compound	system	functional	remark	mean bond distance of the stretching bonds [Å]	k∥ (Cartesian, interatomic, along the bond) [eV/Å²]	proportion of the band due to the named motion [%]
amorphous SiO₂ with a surface OH density of 4.1 nm⁻²	band of the antisymmetric C-H stretch of CH2 bonded to C and N (mixed with the antisymmetric C-H stretch of CH3 bonded to N; one mode per cell) at the reacting site after the step (O)2Hf(NEtMe)2* + H2O → (O)2Hf(NEtMe)(OH)* + HNEtMe (earlier: Hf(NEtMe)4 binds at O-H and loses NEtMe as HNEtMe, then the grafted group loses NEtMe as HNEtMe to another O-H), 1.5 nm² cell	r2SCAN+rVV10	one small patch, and a learned potential made the glass; the product may have lower forms	1.099	28.2	53